| formula | case | method | remark | Hf 4f7/2 core-level binding energy (CLBE, from the surface's pre-adsorption vacuum level, aligned to one measured peak) [eV] |
|---|---|---|---|---|
| clean m-HfO2(-111) | surface Hf atom (bonded to 6 O, and to Cl of the adsorbate; 1.1 Å below the adsorbate-free surface's top heavy atom; one of 2 alike) beside intact adsorbed TaCl5, adsorption density 0.76 nm⁻² | PBEsol ΔSCF on r2SCAN+rVV10 geometries | its lab check passed, but had no case like this; its calibration, in a metal, may not carry over; less sure for a transition metal in a compound | 21.33 |